{"formula": "monoclinic HfO2", "sg": "P2_1/c", "case": "F-Sn pair (F_O–Sn_Hf), charge -1, on the O site with 3 Hf at 2.04 to 2.14 Å, atom: Sn with 6 O at 2.12 to 2.66 Å and 1 F at 2.38 Å, part of the defect", "xc": "r²SCAN ΔSCF", "remark": "such values missed their lab check, which had only other elements", "Sn 3d BE shift referenced to the tin-on-hafnium defect with charge 0 [eV]": -1.93, "initial-state contribution to the Sn 3d core-level shift relative to substitutional Sn on the Hf site in charge state 0 [eV]": -1.81, "final-state contribution to the Sn 3d core-level shift relative to Sn on the Hf site in charge state 0 [eV]": -0.12}
{"formula": "bixbyite In2O3", "sg": "Ia-3", "case": "Sn-F pair (Sn_In–F_i), charge 0, on the In site with 6 O at 2.18 Å, atom: Sn with 6 O at 2.01 to 2.11 Å, part of the defect", "xc": "PBEsol ΔSCF on r²SCAN geometries", "remark": "such values missed their lab check, which had only other elements", "Sn 3d BE shift referenced to the tin-on-indium defect with charge +1 [eV]": -0.42}